cubic Ga₃Ti in Pm-3m, neutral Ti vacancy (VTi), 32-atom cell by r2SCAN meta-GGA -> average nearest-neighbor outward relaxation at the defect site -0.077 Å, maximum atomic displacement in the host lattice 0.077 Å
In3Al3As5Sb in Cm, neutral Al vacancy (site 2 of 3), 36-atom cell by DFT (PBE) -> average nearest-neighbor outward relaxation at the defect site -0.263 Å, maximum atomic displacement in the host lattice 0.439 Å
monoclinic ordered Hf₀.₅Zr₀.₅S₁.₅Se₀.₅ in Pm, neutral Se-on-S antisite (SeS) (site 3 of 3), 24-atom cell by PBE+D3(BJ) -> average nearest-neighbor outward relaxation at the defect site 0.028 Å, maximum atomic displacement in the host lattice 0.033 Å
trigonal ordered Hf₀.₅Zr₀.₅STe in P3m1, neutral Hf-on-Zr antisite (HfZr), 24-atom cell by PBE+D3(BJ) -> average nearest-neighbor outward relaxation at the defect site -0.029 Å, maximum atomic displacement in the host lattice 0.030 Å